DFT results

CCSD(T)//ωB97X-D3(BJ) run on the gas-phase dissociative ionization e⁻ + SiHClI → SiClI⁺ + H + 2 e⁻ (remark: not checked against measurements) finished: thermochemical reaction threshold ΔE(0 K) = 11.13 eV
B2GP-PLYP-D3(BJ)//ωB97X-D3(BJ) run on gas-phase dissociative ionization e⁻ + Rh(acac)3 → Rh(acac)2 + acac⁺ (rearranged) + 2 e⁻, acac: acetylacetonato (remark: not checked against measurements) finished: thermochemical reaction threshold ΔE(0 K) = 11.44 eV
CCSD(T)//ωB97X-D3(BJ) run on the gas-phase dissociative electron attachment e⁻ + tBuCl → CH3CCl(CH2)CH3⁻ (as loosely held pieces) + H, parent molecule: tert-butyl chloride (remark: not checked against measurements) finished: thermochemical reaction threshold ΔE(0 K) = 1.22 eV
r2SCAN-D4//ωB97X-D3(BJ) run on electron-impact cracking of GeH₃(SH) gas to GeH₂(SH)⁺ + H + 2e⁻ (remark: not checked against measurements) finished: thermochemical reaction threshold ΔE(0 K) = 10.76 eV
ωB97M-V//ωB97X-D3(BJ) run on reaction SF₄Br(g) + e⁻ → SF₄⁺(g) + Br⁻(g) + e⁻ (remark: not checked against measurements; a species has a lower, rearranged form; the neutral has a lower form) finished: thermochemical reaction threshold ΔE(0 K) = 7.63 eV
ωB97M-V//ωB97X-D3(BJ) run on gas-phase dissociative electron attachment e⁻ + Ge(NMe2) → Ge + NMe2⁻ (remark: not checked against measurements; an atom's spin-orbit lowering may be too small) finished: thermochemical reaction threshold ΔE(0 K) = 2.67 eV
PBE0-D3(BJ)//ωB97X-D3(BJ) run on gas-phase ion-pair formation e⁻ + HCOOMe → OCH3⁻ + HCO⁺ + e⁻, parent molecule: methyl formate (remark: not checked against measurements) finished: thermochemical reaction threshold ΔE(0 K) = 11.17 eV
r2SCAN-D4//ωB97X-D3(BJ) run on gas-phase dissociative electron attachment e⁻ + ZnMe(NSi2H6) → ZnMe + NSi2H6⁻ (remark: not checked against measurements) finished: thermochemical reaction threshold ΔE(0 K) = 1.02 eV